Calculated properties

crystal & symmetry & system & method & remark & result \\
\hline
BiSbTe$_3$ & P2/m, No. 10 & Sb-site W, ordered structure, atoms exchanged with the bulk elements & r2SCAN+rVV10 with HSE06 band edges & an unsure finite-size correction; not checked against measurements & formation energy with Fermi level in mid gap 1.64 eV; most stable charge with Fermi level in mid gap 0.00 e \\
complex of an O vacancy and 2 substitutional Al (replacing 2 neighboring Hf) close to the amorphous HfO$_2$/amorphous InGaZnO$_4$ interface & - & 5.7 Å deep in a-HfO$_2$, measured from interface 1 & DFT (r2SCAN) & one site in one model; a lower structure may be missing; the defect moves or rebonds away from this site; not checked against measurements & passivation reaction energy (negative if exothermic) exchanging atoms with fcc Al and hcp Hf (Fermi level at mid-gap of amorphous InGaZnO4) 6.99 eV \\
aqueous cleavage of the Si-O bond of Si(OH)3-OB(OH)3⁻ (a cluster model of borosilicate glass) by HF with HCl & - & 3 additional explicit water molecules, 1 M preassociated etchant, associative pathway & B3LYP-D4/C-PCM & this method missed its lab check & Gibbs energy rise at 25 °C (between the two points that set ωB97M-V's barrier) 59.4 kJ/mol \\
a-InGaZnO (In:Ga:Zn = 5:1:6) & - & nearest metal to an H on metal at an O vacancy holding one H (charge -1; with two electrons trapped on metals) & r2SCAN ΔSCF & not checked against measurements; a learned potential made the glass; without the cell's charged background, about 0.2 eV higher per unit of positive charge; most sites may ionize in a larger cell; some sites aren't minima in HSE06; some sites include a lasting rearrangement of the glass; most sites are probably less stable than at charge +1 & core-level Zn 2p binding-energy shift (relative to its element's mean in the defect-free film, mean over 13 sites where that is Zn) 0.18 eV; core-level Zn 2p binding-energy shift (relative to its element's mean in the defect-free film, lowest of 13 sites where that is Zn) -0.16 eV; core-level Zn 2p binding-energy shift (relative to its element's mean in the defect-free film, highest of 13 sites where that is Zn) 0.49 eV \\
single Fe adatom on clean AlN(10$\bar{1}$0) & - & - & r2SCAN+rVV10 & - & distance to the nearest N atom (at its lowest site) 1.94 Å; height above the clean surface's outermost atom (at its lowest site) 1.65 Å; Bader charge (at its lowest site) 0.02 e; magnitude of its Hirshfeld spin moment (at its lowest site) 3.76 μB \\
gaseous PF4 & - & name: phosphorus tetrafluoride & G0W0@ωB97X-D3(BJ)//ωB97X-D3(BJ) & not checked against measurements & binding energy of occupied level 13 (counted from the highest, with levels of like energy grouped) 38.0 eV; binding energy of occupied level 14 (counted from the highest, with levels of like energy grouped) 39.0 eV; binding energy of occupied level 15 (counted from the highest, with levels of like energy grouped) 40.6 eV \\
reaction Rh(C2H4)2(acac)* → Rh(CH3C(O)CHC(CH2)O)(C2H4)2* + H* on Rh(111) precovered with 5.1 C2H5 per nm² & - & 1.57 nm² cell, acac: acetylacetonate & RPBE//rev-vdW-DF2 & the barrier may be too high, as the path starts above the reactants' lowest state & energy of the transition state relative to the gas-phase reactant 2.84 eV \\
the reaction SiH3OC(CH3)(CHC(CH3)(O))* → acac* + SiH3* on Pt(111) & - & acac: acetylacetonate & harmonic transition-state theory on rev-vdW-DF2 & this method missed its lab check on barriers; the path may rise further; it probably has a faster way to split; only an estimate, as no saddle converged; further bonds break past the saddle & log10 of the backward rate constant in s⁻¹ (300 °C, per site at unit coverages) 8.9; log10 of the reaction probability per collision from the gas (300 °C) 0.0 \\